First-principles data

Compound & Space group & Functional & Volume [Å3/atom] \\
\hline
LiMnSnS4 & Imma & DFT (r2SCAN) & 20.2 \\